Simulation summary

rev-vdW-DF2 predicts that a single Na adatom on bare RuAl(110) has a distance to the nearest Ru atom (at its lowest site) of 3.00 Å, a height above the clean surface's outermost atom (at its lowest site) of 2.56 Å, a Bader charge (at its lowest site) of 0.76 e and a magnitude of its Hirshfeld spin moment (at its lowest site) of 0.00 μB.
PBEsol predicts that a single Ag adatom on Ru(10-10) has a distance to the nearest Ru atom (at its lowest site) of 2.73 Å, a height above the clean surface's outermost atom (at its lowest site) of 1.70 Å, a Bader charge (at its lowest site) of -0.01 e and a magnitude of its Hirshfeld spin moment (at its lowest site) of 0.00 μB.